crystal; symmetry; case; theory; remark; formation energy [eV per atom]; experiment
NiCoZnO4; Imma; -; r2SCAN; doubtful: it includes the strain energy of another functional's geometry; -1.38; -
Re2SSe3; Cm; -; PBE; doubtful: it includes the strain energy of another functional's geometry; -0.33; -
NaH6SO6F; R3; -; PBE; -; -1.11; -
Pt9Fe2Mn; P4/mmm; -; PBE; -; -0.25; -
ZnMg2O3; P3m1; P3m1 order with 17% unlike pairs; r2SCAN; -; -2.50; -
MgCdZnS3; P3m1; -; PBEsol; -; -0.93; -
Al6GaAs5Sb2; R3m; -; PBEsol; -; -0.30; -
Zr7Ni6B8; P6/m; -; PBE; -; -0.66; -
TiVC2; P4/mmm; -; PBE; doubtful: it includes the strain energy of another functional's geometry; -0.68; -
Tl3BrI2; P4/mmm; -; PBE; -; -0.77; -
C5SiN8; R-3m; -; PET-OMat-S (machine-learned potential); -; 0.95; -
Pb5S2Se2Te; R-3m; -; PW91; doubtful: it includes the strain energy of another functional's geometry; -0.59; -
IrCo2PtSi4; Pm; -; PBEsol; -; -0.70; -
Hf2AlLiO6; Pmm2; -; PBE; -; -2.90; -
willemite-II Si3N4; -; -; LDA; -; -1.42; Si3N4 (β, P63): formation enthalpy -852 kJ/mol, or -1.261 eV/atom
GeScSb3S7; P3m1; -; rVV10; -; -0.71; -
InSc2N3; P-3m1; -; LAK; doubtful: it includes the strain energy of another functional's geometry; -1.35; -
AlB3N3P; Pmm2; -; PBE+D3(BJ); -; -0.52; -
L10 PdFe; -; -; PBEsol; doubtful: it includes the strain energy of another functional's geometry; -0.04; -
ScInO3; R32; -; PBE; -; -2.49; -
SnPbSb2; R3m; -; optB88-vdW; doubtful: it includes the strain energy of another functional's geometry; 0.15; -
Zn2As2O7; C2/m; -; PBEsol; doubtful: it includes the strain energy of another functional's geometry; -1.29; -
Ge2TeSe; Pmc21; -; rev-vdW-DF2; -; -0.14; -
TiSnYb2O6; P4/mmm; -; r2SCAN; doubtful: it includes the strain energy of another functional's geometry; -3.06; -
MgCdAsCl; P3m1; -; PBE+D3(BJ); -; -0.56; -
AuAg3S2; Ibam; -; PBE+D3(BJ); doubtful: it includes the strain energy of another functional's geometry; 0.07; -
Ti3Mo3C4Si2; P-3m1; -; PBEsol; doubtful: it includes the strain energy of another functional's geometry; -0.57; -
Sn5MgO6; Cm; -; SevenNet-l3i5+D3(BJ) (machine-learned potential); -; -1.51; -
SnSSe; P21/m; -; PET-OMat-S (machine-learned potential); doubtful: it includes the strain energy of another functional's geometry; -0.34; -
B2 AuZn; Pm-3m; -; LDA; -; -0.22; formation enthalpy -46.1 kJ/mol (298 K)
BeCu2Ni; P4/mmm; -; PW91; -; -0.10; -
NaAg2PS4; P-42c; -; PBE+D4; -; -0.49; -